Computed values

We ran HSE06 hybrid DFT on V_N defect in the interface region of Al$_2$O$_3$ on Al$_{0.25}$Ga$_{0.75}$N(0001) (Ga-face (0001) Al$_{0.25}$Ga$_{0.75}$N against Al$_2$O$_3$, interface 1, 1.5 Å into the Al$_{0.25}$Ga$_{0.75}$N, local environment 1 Al + 3 Ga) (remark: one site in one model; a metastable level; the defect moves or rebonds away from this site; not converged with the cell's size; this method missed its lab check) and found that its (+3/+2) charge transition level above the VBM of Al$_{0.25}$Ga$_{0.75}$N is 1.67 eV, its distance below the Al$_{0.25}$Ga$_{0.75}$N CBM of the Fermi level at which charge states +3 and +2 have equal formation energy is 2.05 eV, its (+3/+2) charge transition level above the a-Al$_2$O$_3$ VBM is 1.89 eV, its trap depth below the conduction band of amorphous Al$_2$O$_3$, +3/+2 transition is 3.55 eV, its (+2/+1) charge transition level above the VBM of Al$_{0.25}$Ga$_{0.75}$N is 1.57 eV and its distance below the Al$_{0.25}$Ga$_{0.75}$N CBM of the Fermi level at which charge states +2 and +1 have equal formation energy is 2.15 eV.
We ran TASK on near-interface V_N, Si$_3$N$_4$ on the polar faces of Al$_{0.25}$Ga$_{0.75}$N (1.8 Å into amorphous Si$_3$N$_4$ from interface 2 (N face, (000$\bar{1}$), of Al$_{0.25}$Ga$_{0.75}$N), site bonded to 3 Si) (remark: one site in one model; a metastable level in HSE06; the glass itself may hold the carrier; the carrier is trapped on other atoms nearby; the same calculation in HSE06 missed its lab check) and found that its (+1/0) charge transition level above the VBM of Al$_{0.25}$Ga$_{0.75}$N is 3.25 eV.